Calculated properties

When La<sub>4</sub>Au<sub>3</sub>Zn<sub>4</sub>Si<sub>3</sub> [Amm2, orthorhombic] is calculated with DFT (r2SCAN), the total magnetic moment per atom is 0.00 μB/atom.
We ran DFT-PBE on Nb<sub>5</sub>SiB<sub>3</sub> [I4/mcm, tetragonal] and found that its total magnetic moment per atom is 0.00 μB/atom.
We ran r²SCAN+U on Na<sub>2</sub>Mn<sub>3</sub>F<sub>12</sub> [R-3, rhombohedral] (remark: the magnetic order is undecided) and found that its total magnetic moment per atom is 0.65 μB/atom.
We ran DFT (r2SCAN) on Eu<sub>2</sub>GeSe<sub>4</sub> [P2<sub>1</sub>, monoclinic] and found that its total magnetic moment per atom is 2.00 μB/atom.
We ran DFT (r2SCAN) on Na<sub>2</sub>MnS<sub>2</sub> [Ibam, orthorhombic] and found that its total magnetic moment per atom is 0.00 μB/atom.
We ran DFT (r2SCAN) on InNb2CTe2 [P-3m1] and found that its total magnetic moment per atom is 0.00 μB/atom.
We ran r²SCAN+rVV10 on Be2As2O7 [P-31m] and found that its total magnetic moment per atom is 0.00 μB/atom.
We ran r²SCAN+rVV10 on LiYS<sub>2</sub> [R-3m, rhombohedral] and found that its total magnetic moment per atom is 0.00 μB/atom.
When FePBr<sub>8</sub> [F-43m, cubic] is calculated with DFT-PBE, the total magnetic moment per atom is 0.00 μB/atom.
We ran r²SCAN+rVV10 on CsHgScF<sub>6</sub> [Pmmm, orthorhombic] and found that its total magnetic moment per atom is 0.00 μB/atom.
We ran DFT (r2SCAN) on Na2SiSe3 [Cmc21] and found that its total magnetic moment per atom is 0.00 μB/atom.
We ran r²SCAN+U on LaMnRuO6 [P312] and found that its total magnetic moment per atom is 0.00 μB/atom.
When Sr2CaWO6 [Fm-3m] is calculated with r²SCANh, the total magnetic moment per atom is 0.00 μB/atom.
When CsTlO<sub>2</sub> [P6<sub>3</sub>/mmc, hexagonal] is calculated with DFT (r2SCAN), the total magnetic moment per atom is 0.00 μB/atom.
We ran r²SCAN+U+rVV10 on Ag<sub>2</sub>CuV<sub>2</sub>F<sub>14</sub> [P2<sub>1</sub>, monoclinic] and found that its total magnetic moment per atom is 0.00 μB/atom.
We ran DFT (r2SCAN) on TaV<sub>2</sub>N<sub>3</sub> [P-6m2, hexagonal] and found that its total magnetic moment per atom is 0.00 μB/atom.